| crystal | case | method | remark | result |
|---|---|---|---|---|
| amorphous MgAl2O4 | reaction Mg-O + H2O → Mg-OH + H-O of one molecule with one Mg-O bond, lowest found in a search over such bonds | r²SCAN+rVV10 | barely checked against measurements; a learned potential made the glass; probably about 0.2 eV too low, to judge by coupled cluster on molecules; the search is unsure in glasses with a metal; the molecule may have easier ways to react | transition-state energy (relative to the free gas and the empty glass) -0.33 eV |
| bare W(110) slab | reaction SiH(NMe2)3 → Si(NMe2)3* + H* (SiH(NMe2)3 = tris(dimethylamino)silane) at a full inhibitor layer of aniline (bound by aniline → C6H6N* + ½ H2; 2.0 per nm²), less one molecule per cell,, 1.48 nm² periodic slab model | r²SCAN+rVV10 | not checked against measurements; from a constrained structure, not a true saddle | transition-state energy (relative to the separated reactants) -2.62 eV |
| amorphous Si3N4, surface groups: 4.3 NH2/nm² + 4.3 NH/nm² | reaction Mo(C6H6)2 → Mo(C6H6)* + C6H6, 1.16 nm² periodic slab model | rev-vdW-DF2//r²SCAN+rVV10 | r2SCAN+rVV10 missed its lab check on barriers; a lower path may exist; a structure isn't fully relaxed; its edge-sharing tetrahedra may be unusually reactive; one patch of a glass that a learned potential made; the saddle may be that of another motion; the slab has a lower form | transition-state energy (relative to the separated reactants) 1.36 eV |
| a-Al2O3 with an OH site density of 7.2 sites/nm² | reaction O-[C4H12NSi]* + MoCp2H2 → O-MoH(C5H5)2* + [C4H12NSi]H (MoCp2H2 = bis(cyclopentadienyl)dihydridomolybdenum) at a full inhibitor layer of bis(dimethylamino)dimethylsilane (bound by SiMe2(NMe2)2 + H* → SiC4H12N* + C2H7N; 1.8 per nm²), less one molecule per cell,, 1.11 nm² periodic slab model | optB88-vdW//r²SCAN+rVV10 | not checked against measurements; from a constrained structure, not a true saddle; one patch of a glass that a learned potential made; the slab has a lower form | transition-state energy (relative to the separated reactants) 1.74 eV; activation barrier (from the adsorbed state) 3.03 eV |
| Cu2O(100) with 5.6 bridging OH/nm² (model of native copper oxide) | reaction [C4H9O3P]H* + Ru(EtCp)2 → [C4H9O3P]Ru(EtCp)* + EtCpH (Ru(EtCp)2 = bis(ethylcyclopentadienyl)ruthenium) at a full inhibitor layer of butylphosphonic acid (bound by BuPO3H2 + OH* → PC4H10O3* + H2O; 5.6 per nm²), 1.43 nm² periodic slab model | HSE06-D3(BJ)//r²SCAN+rVV10 | not checked against measurements; a surface atom is drawn up, over an unknown barrier; from a constrained structure, not a true saddle | transition-state energy (relative to the separated reactants) 8.21 eV |
| a-HfO2 with an OH site density of 6.7 sites/nm² | reaction O-H* + Hf(MeCp)2Me(OMe) → O-Hf(MeCp)2Me* + MeOH (Hf(MeCp)2Me(OMe) = methoxo(methyl)bis(methylcyclopentadienyl)hafnium) at a full inhibitor layer of bis(dimethylamino)dimethylsilane (bound by SiMe2(NMe2)2 + H* → SiC4H12N* + C2H7N; 1.7 per nm²), less one molecule per cell,, 1.19 nm² periodic slab model | optB88-vdW//r²SCAN+rVV10 | not checked against measurements; one patch of a glass that a learned potential made | transition-state energy (relative to the separated reactants) -0.61 eV; activation barrier (from the adsorbed state) 1.10 eV; shift of the transition-state energy by the inhibitor (inhibited less uninhibited surface, each at its best site) 0.16 eV; reaction energy (from the separated reactants to the separated products) -0.39 eV |
| amorphous TiO2 with 4.1 OH per nm² | reaction O-H* + Ru(tmm)(CO)3 → O-Ru(CO)3(tmm·H)* (Ru(tmm)(CO)3 = tricarbonyl(trimethylenemethane)ruthenium) at a full inhibitor layer of acetylacetone (enol) (bound by Hacac + OH* → C5H7O2* + H2O; 2.0 per nm²), 1.46 nm² cell | rev-vdW-DF2//r²SCAN+rVV10 | not checked against measurements; from a constrained structure, not a true saddle; one patch of a glass that a learned potential made | transition-state energy (relative to the separated reactants) 0.79 eV; activation barrier (from the adsorbed state) 1.49 eV; shift of the transition-state energy by the inhibitor (inhibited less uninhibited surface, each at its best site) 0.44 eV |
| Si32P4O74 model of phosphosilicate glass with one phosphorus atom per eight silicon atoms | reaction Si-O + HF → Si-F + H-O of one molecule with one Si-O bond, one typical bond, r = 1.6 Å, θ(Si–O–Si) = 156°, nearest neighbors of attacked Si: 4 O, of leaving O: 2 Si | rev-vdW-DF2 on r²SCAN+rVV10 geometries | barely checked against measurements; the glass is a bond-switching model; probably about 0.2 eV too low, to judge by coupled cluster on molecules | transition-state energy (relative to the free gas and the empty glass) 1.15 eV; activation barrier (from the molecule's lowest state beside the bond) 1.59 eV |
| bare Ru(0001) slab | reaction [C11H19O2]* + HfCp(NMe2)3 → NMe2* + [C11H19O2]Hf(C5H5)(NMe2)2* (HfCp(NMe2)3 = (cyclopentadienyl)tris(dimethylamido)hafnium) at a full inhibitor layer of 2,2,6,6-tetramethyl-3,5-heptanedione (enol) (bound by Hthd → C11H19O2* + ½ H2; 1.9 per nm²), 1.57 nm² periodic slab model | r²SCAN+rVV10 | not checked against measurements; from a constrained structure, not a true saddle | transition-state energy (relative to the separated reactants) 2.38 eV; activation barrier (from the adsorbed state) 3.08 eV |
| amorphous SiO2 with one OH group to six Si (modelled as Si36O75H6) | reaction Si-OH + HCl → Si-Cl + H2O of one molecule with one Si-OH bond, at one 1.62 Å bond picked as typical, with the attacked Si bonded to 4 O, and the leaving O to 1 H and 1 Si at an angle of 122° to the bond | PBE0-D3(BJ) on r²SCAN+rVV10 geometries | barely checked against measurements; the glass is a bond-switching model; probably about 0.2 eV too low, to judge by coupled cluster on molecules; leaves out any barrier to the bond's final parting | transition-state energy (relative to the free gas and the empty glass) 1.02 eV; activation barrier (from the molecule's lowest state beside the bond) 1.37 eV |
| bare Mo(110) slab | reaction Ru(tmm)(CO)3 → C7H5O3Ru* + H* (by C-H scission; Ru(tmm)(CO)3 = tricarbonyl(trimethylenemethane)ruthenium), 1.12 nm² periodic slab model | r²SCAN+rVV10 | this method missed its lab check on barriers | transition-state energy (relative to the separated reactants) -5.18 eV |
| clean TiN (100) facet | reaction HexSH → C6H13S* + H* (by S-H scission, with the H going to the surface's N; HexSH = hexanethiol), 1.16 nm² periodic slab model | RPBE//r²SCAN+rVV10 | r2SCAN+rVV10 missed its lab check on barriers | transition-state energy (relative to the separated reactants) 0.62 eV |
| hydroxylated m-ZrO2(-111), bridging OH coverage 4.5 nm⁻² | reaction Hf(NO3)4 → Hf(NO3)3* + NO3*, 1.33 nm² periodic slab model | rev-vdW-DF2//r²SCAN+rVV10 | r2SCAN+rVV10 missed its lab check on barriers; a higher saddle may lie on the way | transition-state energy (relative to the separated reactants) -2.36 eV |
| hydrogenated amorphous SiCN with 21 atomic percent hydrogen (simulated as Si46N32C26H28) | reaction Si-C + H2O → Si-OH + H-C of one molecule with one Si-C bond, lowest identified by screening such bonds | PBE0-D3(BJ) on r²SCAN+rVV10 geometries | barely checked against measurements; the glass is a bond-switching model; this glass's gap and easiest reactions may be those of defects; probably about 0.2 eV too low, to judge by coupled cluster on molecules | transition-state energy (relative to the free gas and the empty glass) 0.06 eV |
| bare Pt(111) slab | reaction Hf(MeCp)2Me2 → Hf(MeCp)2Me* + Me* (Hf(MeCp)2Me2 = dimethylbis(methylcyclopentadienyl)hafnium), 1.07 nm² periodic slab model | RPBE//r²SCAN+rVV10 | r2SCAN+rVV10 missed its lab check on barriers; its electronic state is in doubt | transition-state energy (relative to the separated reactants) 1.50 eV |
| AlN(0001) with every outermost Al atom capped, 75% by NH2 and 25% by NH3 | reaction N-H* + MoO2Br2 → N-MoOBr2(OH)*, 1.00 nm² periodic slab model | optB88-vdW//r²SCAN+rVV10 | r2SCAN+rVV10 missed its lab check on barriers; a lower path may exist; a proton moves first, over the path's highest saddle; other bonds change too; the polar slab has an unscreened field | transition-state energy (relative to the separated reactants, after a proton's move) -0.52 eV |